Relaxed structures from a DFT study of interstitial H in amorphous In-Si-Zn oxide (In:Si:Zn = 3:1:2)

They can include metastable forms and reference structures, such as a clean host or a free molecule. Learned potentials proposed many of the starting structures, and made any amorphous part.

A periodic cell (HIn30O85Si10Zn20, charge +1), relaxed in r2SCAN:
146
Lattice="12.1843 0 0 0 12.1843 0 0 0 12.1843" pbc="T T T"
In 9.984 4.914 0.133
In 6.36 3.654 0.332
Zn 9.91 10.856 0.274
Zn 6.751 9.61 0.509
Zn 3.441 2.26 0.687
O 10.545 6.841 0.672
In 3.683 8.099 0.717
O 5.821 11.338 0.703
In 3.652 11.373 0.748
O 0.858 2.495 0.935
O 1.517 10.883 0.999
O 1.64 8.269 1.138
O 8.469 9.993 1.246
O 7.359 7.471 1.331
O 10.677 0.117 1.411
In 0.597 0.497 1.44
O 5.427 2.068 1.367
O 8.461 1.58 1.616
Zn 9.188 8.09 1.554
O 2.848 0.84 1.94
O 3.632 3.9 1.857
O 1.585 5.584 1.859
Zn 6.556 0.71 2.134
O 4.146 6.6 2.052
In 0.085 7.267 2.063
O 3.901 9.678 2.207
In 0.386 3.865 2.323
O 6.538 4.439 2.29
O 9.293 4.812 2.278
Si 3.106 5.338 2.321
O 10.816 8.846 2.299
Si 9.79 1.022 2.449
Zn 6.598 6.315 2.562
Zn 8.173 3.355 2.916
In 1.82 10.157 3.021
Zn 8.213 10.701 2.972
O 10.667 2.252 3.051
O 11.609 5.525 3.198
In 5.144 3.204 3.372
O 6.529 11.533 3.543
O 0.74 11.974 3.517
Si 10.026 5.422 3.62
O 9.193 0.112 3.67
O 6.966 2.148 3.785
O 0.807 8.516 3.794
In 2.375 1.115 4.013
O 3.165 5.332 3.954
In 4.971 10.239 3.966
O 0.923 2.958 4.119
O 9.57 6.899 4.128
Zn 4.051 7.015 4.23
O 5.985 6.638 4.345
In 10.625 9.019 4.311
O 3.26 11.272 4.357
O 8.532 9.519 4.465
O 3.675 2.558 4.705
H 10.309 11.505 4.728
O 9.775 4.362 4.814
In 7.562 0.695 5.18
In 11.03 2.73 5.151
O 3.546 8.544 5.197
O 10.849 10.875 5.246
O 5.551 4.192 5.321
In 2.051 4.239 5.385
O 6.105 9.308 5.479
Si 6.125 5.661 5.642
In 1.421 8.14 5.715
Zn 0.25 11.808 5.721
Si 7.689 9.627 5.845
Zn 9.12 6.708 6.039
O 1.903 0.766 6.104
O 11.401 8.317 6.083
O 5.679 0.822 6.155
O 8.948 2 6.153
O 7.641 5.507 6.192
O 2.056 6.215 6.186
Zn 2.997 11.383 6.296
O 1.402 10.157 6.514
O 7.62 11.112 6.524
O 11.532 1.258 6.56
O 0.115 3.902 6.602
In 4.748 2.644 6.706
Zn 8.142 3.68 6.715
O 5.207 6.371 6.829
O 8.287 8.42 6.785
In 4.804 8.482 6.942
O 2.858 3.567 7.255
O 10.561 6.341 7.401
In 1.121 2.191 7.499
Si 11.34 7.757 7.593
O 4.016 10.551 7.72
In 5.777 11.778 7.823
O 6.434 3.588 7.865
O 0.737 7.784 8.011
In 10.065 1.585 8.052
In 2.605 5.936 8.108
O 9.356 3.681 8.33
In 11.311 4.658 8.426
Zn 5.9 5.381 8.44
In 1.951 9.522 8.393
O 6.098 9.062 8.536
O 4.903 1.449 8.639
O 3.407 8.015 8.605
O 10.514 8.534 8.775
O 8.229 0.91 8.878
In 8.079 8.421 8.885
O 11.373 12.111 9
O 1.787 0.883 9.052
O 11.846 2.701 9.132
O 8.751 10.465 9.134
Zn 6.672 2.271 9.209
O 4.147 5.23 9.304
O 7.264 6.365 9.339
O 1.059 5.295 9.373
Zn 10.657 10.392 9.474
Zn 8.565 4.901 9.629
Si 0.614 0.034 9.812
Si 8.076 11.746 9.816
Zn 3.447 1.622 9.877
O 1.117 10.63 9.894
O 6.439 11.512 9.896
In 4.703 9.198 9.994
O 10.3 5.643 10.187
Si 3.849 4.86 10.864
Si 1.064 5.877 10.918
O 0.522 7.415 10.93
In 10.544 7.655 10.865
O 8.484 8.179 10.936
O 3.371 3.32 11.049
O 6.919 2.137 11.127
In 12.17 2.738 11.207
O 8.79 12.033 11.245
O 0.389 0.618 11.298
O 2.677 5.936 11.354
O 3.235 9.621 11.386
O 11.075 9.74 11.351
Zn 5.813 0.536 11.474
O 3.863 0.668 11.487
In 6.998 6.735 11.508
O 7.956 4.832 11.644
O 5.223 5.214 11.666
O 5.54 8.314 11.716
In 0.978 9.46 11.732
Zn 8.784 1.71 11.814
O 0.202 4.813 11.795
O 10.219 2.928 11.855

A periodic cell (HIn30O85Si10Zn20, charge +1), relaxed in HSE06:
146
Lattice="12.1843 0 0 0 12.1843 0 0 0 12.1843" pbc="T T T"
In 9.963 4.929 0.136
In 6.333 3.67 0.311
Zn 9.91 10.863 0.271
Zn 6.749 9.623 0.521
Zn 3.469 2.266 0.686
O 10.545 6.846 0.654
In 3.677 8.117 0.75
O 5.805 11.338 0.697
In 3.645 11.383 0.739
O 0.783 2.489 0.951
O 1.519 10.877 0.995
O 1.632 8.258 1.109
O 7.376 7.46 1.318
O 8.475 9.99 1.25
O 10.685 0.107 1.433
In 0.601 0.492 1.434
O 5.435 2.081 1.363
Zn 9.202 8.093 1.536
O 8.473 1.558 1.63
O 2.832 0.848 1.918
O 3.64 3.913 1.879
O 1.586 5.579 1.853
Zn 6.558 0.722 2.147
O 4.122 6.61 2.067
In 0.092 7.272 2.056
O 3.901 9.692 2.208
In 0.415 3.875 2.338
O 6.554 4.42 2.269
O 9.286 4.834 2.298
Si 3.098 5.343 2.34
O 10.82 8.809 2.337
Si 9.795 1.004 2.471
Zn 6.696 6.284 2.576
Zn 8.194 3.333 2.897
In 1.826 10.18 3.018
Zn 8.222 10.683 2.99
O 10.644 2.238 3.088
O 11.613 5.533 3.171
In 5.167 3.208 3.369
O 6.534 11.523 3.534
O 0.76 11.988 3.499
Si 10.046 5.424 3.63
O 9.194 0.091 3.684
O 6.975 2.143 3.787
O 0.853 8.523 3.773
In 2.382 1.131 3.997
O 3.123 5.353 3.973
In 4.979 10.248 3.958
O 0.936 2.988 4.136
O 9.592 6.89 4.164
Zn 4.095 7.006 4.213
O 6.02 6.62 4.332
In 10.623 8.983 4.336
O 3.274 11.277 4.325
O 8.542 9.501 4.481
O 3.717 2.525 4.668
H 10.298 11.469 4.709
O 9.823 4.368 4.822
In 7.572 0.698 5.186
In 11.05 2.74 5.158
O 3.567 8.524 5.203
O 10.86 10.853 5.214
O 5.538 4.206 5.325
In 2.056 4.254 5.43
O 6.107 9.306 5.463
Si 6.142 5.663 5.643
In 1.456 8.136 5.683
Zn 0.237 11.816 5.689
Si 7.685 9.62 5.847
O 1.877 0.752 6.071
Zn 9.134 6.684 6.07
O 11.457 8.302 6.087
O 5.714 0.836 6.174
O 8.939 1.998 6.167
O 7.655 5.483 6.179
O 2.051 6.221 6.235
Zn 2.991 11.388 6.253
O 1.417 10.138 6.487
O 7.608 11.102 6.519
O 11.52 1.264 6.558
O 0.119 3.889 6.626
In 4.75 2.635 6.691
Zn 8.118 3.662 6.745
O 5.251 6.411 6.815
O 8.273 8.415 6.797
In 4.816 8.502 6.938
O 2.854 3.452 7.212
O 10.603 6.342 7.412
In 1.118 2.168 7.488
Si 11.377 7.757 7.601
O 4.026 10.567 7.67
In 5.766 11.785 7.824
O 6.407 3.598 7.882
In 10.069 1.599 8.048
O 0.769 7.805 8.044
In 2.501 6.108 8.19
O 9.353 3.688 8.34
In 11.3 4.638 8.433
Zn 5.844 5.39 8.441
In 1.963 9.587 8.367
O 4.905 1.433 8.638
O 3.401 8.077 8.613
O 6.072 9.062 8.561
O 10.538 8.537 8.764
O 8.258 0.92 8.885
In 8.053 8.432 8.884
O 1.778 0.878 9.045
O 11.379 12.101 8.998
O 11.828 2.686 9.142
O 8.75 10.463 9.135
Zn 6.662 2.255 9.205
O 4.066 5.262 9.272
O 7.229 6.37 9.341
O 1.016 5.295 9.389
Zn 10.656 10.387 9.473
Zn 8.553 4.928 9.627
Si 0.609 0.039 9.812
Si 8.089 11.755 9.806
Zn 3.442 1.616 9.868
O 1.131 10.638 9.896
O 6.457 11.533 9.876
In 4.696 9.159 10.024
O 10.289 5.645 10.19
Si 3.818 4.858 10.834
In 10.544 7.651 10.849
Si 1.029 5.859 10.939
O 0.507 7.4 10.94
O 8.488 8.166 10.906
O 3.375 3.315 11.033
O 6.908 2.147 11.13
In 12.115 2.728 11.221
O 8.794 12.033 11.239
O 0.382 0.625 11.293
O 2.644 5.911 11.348
O 3.243 9.616 11.399
O 11.083 9.733 11.352
Zn 5.811 0.53 11.463
O 3.864 0.665 11.482
In 6.998 6.744 11.503
O 5.206 5.207 11.612
O 7.939 4.851 11.654
O 5.534 8.305 11.739
In 0.981 9.455 11.724
Zn 8.762 1.708 11.826
O 0.173 4.795 11.807
O 10.178 2.95 11.856

A periodic cell (In30O85Si10Zn20), relaxed in r2SCAN:
145
Lattice="12.1843 0 0 0 12.1843 0 0 0 12.1843" pbc="T T T"
Zn 9.876 10.87 0.255
In 6.564 3.67 0.431
Zn 6.71 9.59 0.453
Zn 3.548 2.29 0.739
O 10.589 7.015 0.655
In 3.636 8.167 0.745
O 5.816 11.355 0.71
In 3.66 11.426 0.817
O 0.658 2.551 0.987
O 1.511 10.964 1.15
O 1.551 8.278 1.16
O 8.411 10.004 1.229
O 7.312 7.504 1.325
O 10.699 0.053 1.5
In 0.566 0.57 1.516
O 5.483 2.147 1.459
O 8.412 1.314 1.579
Zn 9.177 8.144 1.607
O 3.683 3.949 1.835
O 1.447 5.544 1.845
O 2.818 0.904 2.022
O 3.97 6.632 2.023
O 10.18 4.574 2.063
Zn 6.545 0.663 2.151
In 12.169 7.442 2.208
In 0.138 3.988 2.339
Si 2.99 5.327 2.271
O 3.844 9.739 2.263
O 6.959 4.387 2.408
Si 9.68 0.817 2.521
O 10.698 8.963 2.545
Zn 7.13 6.296 2.776
Zn 8.032 10.546 2.991
In 1.82 10.217 3.131
O 10.316 2.133 3.229
Zn 8.431 3.234 3.245
In 5.236 3.245 3.38
Si 10.102 5.466 3.469
O 11.655 5.916 3.62
O 9.002 6.644 3.569
O 6.42 11.482 3.578
O 0.638 12.018 3.657
O 9.147 12.03 3.717
O 6.992 2.072 3.823
O 3.082 5.321 3.893
O 0.733 8.686 3.96
In 2.41 1.065 4.127
O 0.764 3.003 4.085
Zn 4.086 6.982 4.078
In 4.865 10.227 4.086
O 5.979 6.62 4.324
O 8.46 9.447 4.546
In 10.652 9.588 4.463
O 9.659 4.356 4.579
O 3.139 11.228 4.556
O 3.653 2.593 4.698
O 3.577 8.508 5.088
In 7.627 0.671 5.226
In 10.98 2.833 5.191
In 2.032 4.215 5.323
O 5.516 4.209 5.328
Si 6.093 5.684 5.648
O 6.021 9.322 5.58
Zn 0.064 12.049 5.644
Zn 8.938 6.906 5.7
In 1.532 7.978 5.704
O 10.691 7.955 5.77
Si 7.595 9.635 5.906
O 7.637 5.542 6.119
O 2.39 6.147 6.134
O 10.886 10.82 6.062
O 1.837 0.708 6.198
O 5.748 0.897 6.198
O 8.958 2.103 6.167
O 11.516 1.426 6.601
O 0.133 4.011 6.589
O 7.601 11.13 6.554
Zn 2.683 11.19 6.609
In 4.772 2.657 6.728
Zn 8.152 3.765 6.79
O 5.213 6.371 6.872
O 8.154 8.443 6.872
O 1.42 9.733 6.861
In 4.627 8.487 6.982
O 2.859 3.536 7.253
Si 11.008 7.572 7.31
O 10.107 6.253 7.485
O 0.414 7.243 7.456
In 1.119 2.215 7.56
O 4.104 10.545 7.769
In 5.739 11.829 7.839
O 6.453 3.599 7.883
Zn 10.48 10.588 7.929
In 2.781 5.706 8.048
In 10.089 1.712 8.134
O 9.38 3.737 8.393
In 11.351 4.785 8.392
Zn 5.953 5.397 8.468
O 10.822 8.673 8.536
O 3.149 7.92 8.62
O 5.903 8.859 8.639
O 4.886 1.487 8.699
In 1.174 8.806 8.712
O 8.273 0.934 8.856
In 7.898 8.451 8.934
O 11.331 12.128 8.896
O 8.813 10.458 8.98
O 1.733 0.847 9.101
O 11.887 2.813 9.12
Zn 6.686 2.287 9.254
O 1.153 5.306 9.296
O 4.244 5.133 9.375
O 7.256 6.371 9.411
Zn 8.633 5.018 9.636
Si 8.177 11.728 9.742
Si 0.526 12.116 9.786
Zn 3.395 1.58 9.927
In 4.394 9.212 9.927
O 1.049 10.548 9.887
O 6.533 11.507 9.851
O 10.358 5.866 10.14
O 0.671 7.546 10.615
Si 1.134 5.945 10.807
In 10.524 7.889 10.808
Si 3.886 4.82 10.939
O 8.43 8.263 10.92
O 3.303 3.313 11.1
O 6.951 2.141 11.169
In 12.177 2.715 11.193
O 8.846 12.014 11.186
O 0.31 0.568 11.274
O 2.719 5.956 11.343
Zn 5.878 0.488 11.43
O 3.158 9.723 11.495
O 3.918 0.71 11.555
O 10.179 2.993 11.634
In 6.933 6.766 11.555
O 11.106 9.7 11.595
O 0.214 4.916 11.666
O 8.048 4.936 11.691
O 5.43 8.345 11.667
Zn 8.848 1.676 11.832
O 5.262 5.134 11.757
In 0.946 9.609 11.846
In 10.149 5.037 12.15

A periodic cell (In30O85Si10Zn20), relaxed in HSE06:
145
Lattice="12.1843 0 0 0 12.1843 0 0 0 12.1843" pbc="T T T"
Zn 9.868 10.869 0.26
In 6.554 3.67 0.425
Zn 6.704 9.571 0.491
Zn 3.565 2.288 0.743
O 10.586 7.012 0.659
O 5.798 11.329 0.694
In 3.612 8.174 0.8
In 3.656 11.425 0.812
O 0.627 2.534 0.982
O 1.513 10.969 1.139
O 1.532 8.289 1.176
O 7.315 7.5 1.323
O 8.413 9.998 1.25
O 10.698 0.055 1.519
In 0.562 0.566 1.516
O 5.489 2.152 1.465
O 8.409 1.296 1.572
Zn 9.181 8.14 1.624
O 1.46 5.529 1.83
O 3.703 3.951 1.859
O 2.817 0.899 2.012
O 3.963 6.627 2.037
O 10.239 4.582 2.057
Zn 6.545 0.664 2.16
In 12.159 7.457 2.213
In 0.162 3.99 2.32
Si 2.992 5.32 2.282
O 3.833 9.749 2.27
O 6.969 4.372 2.398
Si 9.668 0.82 2.527
O 10.706 8.961 2.57
Zn 7.14 6.281 2.771
Zn 8.038 10.55 3.016
In 1.81 10.23 3.121
O 10.284 2.137 3.24
Zn 8.433 3.235 3.264
In 5.248 3.239 3.385
Si 10.13 5.476 3.455
O 9.015 6.636 3.545
O 11.668 5.951 3.617
O 6.401 11.465 3.563
O 0.656 12.041 3.635
O 9.127 12.048 3.726
O 6.99 2.069 3.827
O 3.049 5.327 3.901
O 0.749 8.704 3.975
In 2.431 1.063 4.114
O 0.747 3.041 4.082
Zn 4.092 6.96 4.1
In 4.857 10.226 4.094
O 5.985 6.601 4.318
In 10.661 9.555 4.484
O 3.135 11.23 4.524
O 9.684 4.374 4.564
O 8.478 9.443 4.56
O 3.661 2.587 4.686
O 3.588 8.501 5.094
In 7.636 0.691 5.237
In 10.986 2.858 5.183
In 2.023 4.218 5.328
O 5.51 4.216 5.336
O 6.032 9.299 5.55
Zn 0.042 12.077 5.604
Si 6.099 5.686 5.652
Zn 8.938 6.903 5.715
In 1.556 7.987 5.708
O 10.673 7.942 5.792
Si 7.591 9.636 5.903
O 10.909 10.809 6.045
O 7.642 5.536 6.112
O 2.387 6.146 6.145
O 1.821 0.718 6.169
O 5.789 0.945 6.224
O 8.96 2.121 6.164
O 7.577 11.133 6.533
O 11.506 1.445 6.583
O 0.137 4.004 6.599
Zn 2.664 11.192 6.57
In 4.774 2.673 6.733
Zn 8.139 3.762 6.816
O 5.234 6.397 6.865
O 8.136 8.455 6.889
O 1.432 9.721 6.87
In 4.639 8.517 6.981
O 2.852 3.526 7.237
Si 11.021 7.572 7.325
O 0.427 7.257 7.446
In 1.113 2.204 7.548
O 10.129 6.255 7.517
O 4.14 10.557 7.627
In 5.723 11.842 7.827
O 6.443 3.612 7.903
Zn 10.493 10.588 7.918
In 10.103 1.732 8.122
In 2.754 5.699 8.051
O 9.391 3.748 8.399
In 11.353 4.775 8.397
Zn 5.937 5.413 8.471
O 10.852 8.681 8.539
O 3.14 7.923 8.625
O 4.875 1.488 8.691
In 1.168 8.812 8.711
O 5.87 8.874 8.675
O 8.314 0.956 8.856
In 7.868 8.477 8.942
O 11.343 12.131 8.874
O 8.812 10.467 8.961
O 1.732 0.842 9.086
O 11.889 2.807 9.116
Zn 6.677 2.27 9.253
O 1.136 5.312 9.289
O 4.22 5.14 9.368
O 7.241 6.384 9.421
Zn 8.643 5.054 9.63
Si 8.194 11.745 9.722
O 6.554 11.549 9.812
Si 0.526 12.116 9.774
Zn 3.392 1.568 9.93
O 1.044 10.547 9.893
In 4.378 9.053 9.994
O 10.363 5.873 10.159
O 0.671 7.538 10.62
Si 1.124 5.938 10.805
In 10.522 7.887 10.823
Si 3.879 4.812 10.932
O 8.432 8.258 10.903
O 3.313 3.306 11.1
O 6.942 2.14 11.174
In 12.146 2.702 11.192
O 8.853 12.007 11.172
O 0.304 0.574 11.254
O 2.708 5.939 11.331
Zn 5.879 0.466 11.42
O 3.152 9.682 11.509
O 3.921 0.697 11.556
O 10.164 3 11.631
In 6.95 6.76 11.564
O 11.11 9.683 11.617
O 0.211 4.9 11.655
O 8.046 4.94 11.705
O 5.26 5.118 11.737
O 5.412 8.292 11.713
Zn 8.836 1.671 11.829
In 0.944 9.607 11.849
In 10.147 5.037 12.151

A periodic cell (HIn30O85Si10Zn20, charge +1), relaxed in r2SCAN:
146
Lattice="12.1843 0 0 0 12.1843 0 0 0 12.1843" pbc="T T T"
In 10.015 4.904 0.051
Zn 9.86 10.838 0.268
In 6.388 3.699 0.397
Zn 6.711 9.628 0.507
Zn 3.465 2.278 0.721
O 10.533 6.841 0.675
In 3.629 8.091 0.723
In 3.617 11.376 0.743
O 5.786 11.36 0.734
O 0.701 2.522 1.003
O 1.492 10.884 1.013
O 1.569 8.255 1.156
O 8.427 9.983 1.255
O 5.427 2.118 1.419
O 7.35 7.43 1.376
O 10.667 0.037 1.452
In 0.572 0.505 1.462
O 8.471 1.517 1.647
Zn 9.152 8.076 1.571
O 2.793 0.861 1.937
O 3.61 3.919 1.874
O 1.45 5.515 1.926
O 3.968 6.619 2.077
In 0.028 7.258 2.109
Zn 6.502 0.703 2.177
O 9.483 4.542 2.162
O 3.869 9.682 2.204
In 0.185 3.852 2.419
O 6.656 4.465 2.372
Si 2.995 5.319 2.351
O 10.745 8.811 2.366
Si 9.782 0.937 2.493
Zn 8.189 3.231 2.908
Zn 7.114 6.303 2.869
In 1.834 10.172 3.034
Zn 8.151 10.651 2.992
O 10.674 2.141 3.123
In 5.15 3.272 3.397
O 11.504 5.614 3.358
Si 9.908 5.309 3.554
O 6.494 11.501 3.565
O 0.712 11.953 3.561
O 9.164 0.041 3.712
O 6.921 2.099 3.81
O 0.746 8.595 3.824
O 9.024 6.633 3.877
In 2.358 1.135 4.018
O 3.121 5.326 3.981
In 4.937 10.21 3.977
Zn 4.078 7.026 4.118
O 0.873 2.942 4.155
In 10.719 9.329 4.301
O 5.969 6.614 4.399
O 3.253 11.293 4.357
O 8.553 9.491 4.494
O 3.661 2.573 4.708
O 9.664 4.261 4.763
H 10.222 11.645 4.954
In 7.519 0.669 5.218
In 10.98 2.703 5.211
O 3.519 8.515 5.162
In 2.01 4.236 5.385
O 5.535 4.173 5.366
O 6.086 9.28 5.473
O 10.777 11.014 5.458
Si 6.08 5.65 5.703
In 1.379 8.104 5.713
Zn 0.275 11.863 5.758
Zn 9.043 6.74 5.919
Si 7.666 9.607 5.853
O 11.204 8.234 5.961
O 1.917 0.802 6.127
O 5.632 0.787 6.187
O 8.924 1.968 6.192
O 2 6.197 6.203
O 7.594 5.511 6.271
Zn 2.975 11.386 6.292
O 1.359 10.156 6.477
O 7.587 11.088 6.536
O 11.528 1.275 6.632
O 0.081 3.913 6.603
In 4.723 2.622 6.721
Zn 8.122 3.67 6.734
O 8.23 8.39 6.793
O 5.133 6.339 6.882
In 4.756 8.466 6.928
O 2.844 3.595 7.27
O 10.461 6.326 7.356
In 1.107 2.218 7.533
Si 11.213 7.763 7.512
O 3.964 10.527 7.71
O 6.414 3.565 7.89
O 0.617 7.843 7.887
In 5.721 11.753 7.861
In 10.049 1.602 8.115
In 2.671 5.845 8.072
O 9.345 3.687 8.342
In 11.295 4.693 8.412
In 1.879 9.506 8.369
Zn 5.903 5.355 8.48
O 6.042 9.057 8.539
O 3.335 7.994 8.588
O 4.865 1.447 8.663
O 10.435 8.537 8.733
O 8.207 0.919 8.915
In 8.03 8.41 8.899
O 1.769 0.88 9.065
O 11.855 2.739 9.142
O 8.706 10.465 9.144
O 11.342 12.124 9.055
Zn 6.639 2.264 9.251
O 1.061 5.346 9.327
O 4.158 5.21 9.358
O 7.224 6.377 9.383
Zn 10.616 10.389 9.451
Zn 8.536 4.918 9.62
Si 0.602 0.031 9.836
Si 8.043 11.746 9.834
Zn 3.417 1.632 9.908
O 1.093 10.623 9.894
O 6.406 11.521 9.916
In 4.636 9.12 9.994
O 10.275 5.683 10.15
Si 3.826 4.859 10.916
Si 1.048 5.906 10.876
O 0.502 7.445 10.883
In 10.513 7.675 10.861
O 8.452 8.19 10.954
O 3.311 3.328 11.086
O 6.89 2.156 11.172
In 12.176 2.741 11.217
O 0.417 0.625 11.324
O 11.043 9.745 11.342
O 8.744 12.021 11.271
O 2.65 5.954 11.367
O 3.193 9.604 11.398
Zn 5.804 0.547 11.499
O 3.855 0.69 11.517
O 7.955 4.846 11.645
In 6.977 6.739 11.573
O 10.185 2.913 11.733
O 0.176 4.835 11.732
O 5.192 5.21 11.73
O 5.508 8.318 11.741
In 0.942 9.457 11.744
Zn 8.761 1.703 11.836

A periodic cell (HIn30O85Si10Zn20, charge +1), relaxed in HSE06:
146
Lattice="12.1843 0 0 0 12.1843 0 0 0 12.1843" pbc="T T T"
In 10.004 4.91 0.052
Zn 9.857 10.84 0.268
In 6.377 3.708 0.391
Zn 6.708 9.635 0.512
Zn 3.489 2.283 0.726
O 10.539 6.839 0.66
In 3.613 11.386 0.745
O 5.771 11.354 0.727
In 3.62 8.111 0.764
O 0.645 2.512 1.006
O 1.499 10.884 1.012
O 1.559 8.255 1.15
O 8.428 9.976 1.263
O 5.436 2.127 1.422
O 7.362 7.411 1.371
O 10.675 0.031 1.465
In 0.577 0.503 1.46
Zn 9.16 8.069 1.562
O 8.482 1.506 1.651
O 2.788 0.868 1.931
O 3.623 3.928 1.896
O 1.461 5.513 1.913
O 3.961 6.627 2.09
In 0.031 7.26 2.103
Zn 6.508 0.712 2.19
O 9.483 4.548 2.16
O 3.862 9.699 2.219
In 0.223 3.859 2.419
O 6.663 4.447 2.365
Si 2.998 5.324 2.361
O 10.747 8.778 2.393
Si 9.786 0.928 2.502
Zn 8.203 3.22 2.901
Zn 7.126 6.285 2.865
In 1.831 10.191 3.039
Zn 8.15 10.64 3.007
O 10.661 2.129 3.145
O 11.515 5.61 3.327
In 5.167 3.266 3.401
Si 9.924 5.305 3.547
O 0.737 11.974 3.544
O 6.489 11.493 3.561
O 9.156 0.033 3.711
O 6.929 2.092 3.813
O 0.767 8.609 3.826
O 9.043 6.622 3.885
In 2.369 1.144 4.014
O 3.085 5.34 3.989
In 4.936 10.222 3.986
Zn 4.083 7.014 4.142
O 0.88 2.96 4.157
In 10.711 9.295 4.314
O 5.974 6.602 4.392
O 3.256 11.295 4.351
O 8.553 9.481 4.508
O 3.681 2.56 4.695
O 9.697 4.264 4.757
H 10.224 11.627 4.887
In 7.527 0.677 5.229
In 10.987 2.707 5.208
O 3.521 8.506 5.185
In 2 4.245 5.397
O 5.523 4.183 5.369
O 10.79 11.014 5.395
O 6.081 9.276 5.465
Si 6.085 5.652 5.702
In 1.389 8.109 5.711
Zn 0.265 11.873 5.748
Zn 9.043 6.731 5.931
Si 7.657 9.606 5.857
O 11.223 8.235 5.97
O 1.904 0.807 6.114
O 5.664 0.823 6.211
O 8.923 1.973 6.196
O 1.99 6.203 6.219
O 7.596 5.5 6.26
Zn 2.956 11.385 6.28
O 1.359 10.151 6.484
O 7.567 11.086 6.529
O 11.521 1.285 6.627
O 0.083 3.903 6.611
In 4.722 2.637 6.719
Zn 8.109 3.663 6.756
O 8.214 8.394 6.805
O 5.153 6.361 6.875
In 4.761 8.482 6.934
O 2.837 3.582 7.252
O 10.483 6.328 7.358
In 1.101 2.213 7.526
Si 11.225 7.764 7.518
O 3.982 10.532 7.673
O 6.403 3.575 7.904
O 0.625 7.855 7.892
In 5.694 11.775 7.862
In 10.06 1.621 8.107
In 2.64 5.86 8.085
O 9.352 3.696 8.342
In 11.291 4.687 8.411
In 1.874 9.516 8.365
Zn 5.887 5.369 8.48
O 3.321 8.008 8.584
O 6.014 9.027 8.578
O 4.851 1.456 8.659
O 10.442 8.536 8.731
O 8.245 0.939 8.921
In 8.013 8.422 8.903
O 11.354 12.115 9.048
O 1.762 0.885 9.057
O 11.849 2.735 9.139
O 8.705 10.469 9.139
Zn 6.631 2.251 9.249
O 4.132 5.221 9.348
O 1.042 5.35 9.323
O 7.216 6.381 9.391
Zn 10.613 10.387 9.455
Zn 8.543 4.937 9.623
Si 0.605 0.032 9.831
Si 8.057 11.762 9.817
Zn 3.409 1.627 9.913
O 1.116 10.63 9.897
O 6.425 11.56 9.881
In 4.611 9.033 10.02
O 10.281 5.684 10.153
Si 3.817 4.855 10.907
Si 1.036 5.894 10.876
O 0.498 7.433 10.891
In 10.519 7.671 10.853
O 8.462 8.179 10.936
O 3.324 3.324 11.085
O 6.881 2.162 11.177
In 12.137 2.731 11.218
O 0.417 0.633 11.313
O 11.054 9.738 11.344
O 8.745 12.018 11.262
O 2.636 5.934 11.355
O 3.194 9.578 11.411
Zn 5.804 0.537 11.49
O 3.857 0.682 11.518
In 6.989 6.743 11.574
O 10.158 2.93 11.717
O 0.171 4.817 11.723
O 7.948 4.855 11.653
O 5.187 5.202 11.709
In 0.948 9.455 11.743
Zn 8.748 1.701 11.838
O 5.503 8.3 11.767
